Simulation summary

[r2SCAN+rVV10] methylated amorphous SiO2 (a model of SiOCH), with 2.8 Si-CH3 and 1.4 OH per nm², FC6H4NH2 adsorbed, 1.45 nm² cell (remark: one patch of a glass that a learned potential made; the slab may have a lower form): closest approach of the molecule's N to any surface H atom = 1.89 angstrom, closest approach of the molecule's H to any surface O atom = 2.25 angstrom, net molecular charge in the adsorbed state (Bader partitioning) = 0.05 e
[r2SCAN+rVV10] a-Si3N4 slab terminated by NH2 (4.3 nm⁻²) and NH (4.3 nm⁻²), tetrakis(dimethylamido)hafnium adsorbed on a full inhibitor layer of dichlorodimethylsilane (bound by SiMe2Cl2 + H* → SiC2H6Cl* + HCl; 2.6 per nm²), less one molecule per cell,, 1.16 nm² periodic slab model (remark: one patch of a glass that a learned potential made; the slab has a lower form): closest approach of the molecule's N to any surface H atom = 2.31 angstrom, height of the precursor Hf atom above the topmost heavy atom of the undisturbed layer = 2.0 angstrom, net molecular charge in the adsorbed state (Bader partitioning) = 0.01 e